{"compound": "ferroelectric orthorhombic HfO2", "system": "(100) facet, 7.9 Å slab", "method": "LDA", "ionization potential (IP) [eV]": 7.25}
{"compound": "hafnium titanium oxide (HfTiO4)", "space_group": "No. 11", "system": "(010) facet, 5.8 Å slab", "method": "optB88-vdW", "ionization potential (IP) [eV]": 7.84}
{"compound": "Bi3SbTe6", "space_group": "No. 6", "system": "nanosheet, thickness 1 layer", "method": "PBE+D3(BJ)", "ionization potential (IP) [eV]": 5.22}
{"compound": "LiBGeO4", "space_group": "No. 82", "system": "(100) facet, 4.6 Å slab", "method": "HSE06@PBE", "ionization potential (IP) [eV]": 8.31}